{"formula": "In4Sb3Se", "sg": "I-42m", "xc": "r2SCAN+rVV10+SOC", "density of states within about 0.4 eV of the Fermi level [states/eV per atom]": 0.296}
{"formula": "Cu8Pt", "sg": "I4/mmm", "case": "neutral O at an interstitial site (O_i), 27-atom host supercell", "xc": "r2SCAN", "largest shift of a host atom [Å]": 0.180}
{"formula": "BaZn2AlGe", "sg": "I4mm", "case": "(100) surface, 8.9 Å film", "xc": "HISS+SOC", "density of states within about 0.2 eV of the Fermi level [states/eV per atom]": 0.407}
{"formula": "NaY3SiS7", "sg": "P63", "case": "neutral Si interstitial, 24-atom cell", "xc": "DD-r2SCANH", "calculated widest gap near the Fermi level [eV]": 2.020, "calculated gap between filled and empty levels [eV]": 2.020}
{"formula": "Ni2Ge3O8", "sg": "C2/m", "xc": "TASK", "calculated band gap [eV]": 2.0}
{"formula": "Fe3NbLi4O12", "sg": "P2", "case": "Co-for-Fe substitution (Co_Fe) (site 2 of 3), 1/6 substitution", "xc": "HSE06", "remark": "not the ground state", "calculated gap between filled and empty levels [eV]": 0.961, "net spin moment of the cell [μB]": 17, "largest spin moment on one atom [μB]": 2.808}
{"formula": "Cd3Mg2S4Te", "sg": "R3m", "xc": "r2SCAN+rVV10", "energy of formation [eV per atom]": -1.0}
{"formula": "WTiN2", "sg": "P3m1", "case": "neutral vacancy on the N sublattice (V_N) (next to 3 Ti and 1 W), 32-atom host supercell", "xc": "PBEsol", "density of states within about 0.4 eV of the Fermi level [states/eV per atom]": 0.577}
{"formula": "VY2O5", "sg": "C2/c", "case": "W-for-Y substitution (W_Y) (6-fold site), 1/8 substitution", "xc": "PBEsol", "net spin moment of the cell [μB]": 7, "largest spin moment on one atom [μB]": 1.069}
{"formula": "Sr2Au4ZnSi3", "sg": "P-4m2", "case": "neutral Sr vacancy, 30-atom cell", "xc": "N12", "density of states within about 0.4 eV of the Fermi level [states/eV per atom]": 0.392}
{"formula": "M-YTaO4", "sg": "C2/c", "case": "(110) surface, 4.7 Å film", "xc": "PBEsol", "surface energy [J/m²]": 1.1}
{"formula": "GdTe3", "sg": "Cmcm", "xc": "HSE06+D3(BJ)", "largest spin moment on one atom [μB]": 7.095}
{"formula": "In6Mg6Sr", "sg": "C2/m", "case": "neutral vacancy on the Mg sublattice (V_Mg) (site 3 of 3), 26-atom cell, μi = μi(pure element)", "xc": "LDA", "remark": "doubtful: it includes the strain energy of another functional's geometry", "defect formation energy [eV]": 0.9}
{"formula": "BaPd2Ga", "sg": "R-3m", "case": "(11-20) surface, 13.1 Å film", "xc": "SOGGA", "work function [eV]": 3.1}
{"formula": "WTl3O3F3", "sg": "R3", "xc": "PBEsol", "onset of strong absorption (10 per μm) [eV]": 3.521, "reflectance at 589 nm [%]": 16.18, "refractive index at 589 nm": 2.346, "extinction coefficient at 589 nm": 0.000, "refractive index at 193 nm": 1.859, "extinction coefficient at 193 nm": 1.344}
{"formula": "Mg6MnGa2", "sg": "P-62m", "case": "(10-10) surface, 20.8 Å film", "xc": "SevenNet-0 (machine-learned potential)", "remark": "not the ground state", "surface energy [J/m²]": 0.6}
{"formula": "Fe3Ni", "sg": "I4/mmm", "case": "Co substituting for Ni, 1 in 9", "xc": "r2SCAN", "net spin moment of the cell [μB]": 83.38, "largest spin moment on one atom [μB]": 3.041}
{"formula": "W3GeSi5", "sg": "I4mm", "case": "(110) slab, film thickness 6.8 Å", "xc": "N12", "density of states within about 0.2 eV of the Fermi level [states/eV per atom]": 0.672}
{"formula": "W3Mo", "sg": "I4/mmm", "case": "(100) surface, 8.9 Å film", "xc": "PBEsol", "calculated band gap [eV]": 0.0}
{"formula": "Zn4SSeTe2", "sg": "I-4", "case": "neutral Te on the S site (Te_S), 32-atom cell, μi = μi(pure element)", "xc": "r2SCAN", "defect formation energy [eV]": 0.9}
{"formula": "Mg8Hg4Te7SSe4", "sg": "P3m1", "xc": "AM05", "hole mass (harmonic mean over directions) [m_e]": 0.211}
{"formula": "Na2LiPSe4", "sg": "I-4", "case": "(100) surface, 10.7 Å film", "xc": "AM05", "electron affinity [eV]": 3.4}
{"formula": "Ta3NiS6", "sg": "P6322", "case": "neutral Ta vacancy (site 1 of 2), 40-atom cell", "xc": "PBEsol", "density of states within about 0.4 eV of the Fermi level [states/eV per atom]": 0.478, "spin polarisation near the Fermi level [%]": -1.50, "net spin moment of the cell [μB]": 2.647, "largest spin moment on one atom [μB]": 0.761}
{"formula": "Cu2SiSe3", "sg": "Imm2", "xc": "PBEsol", "density of states within about 0.4 eV of the Fermi level [states/eV per atom]": 0.148}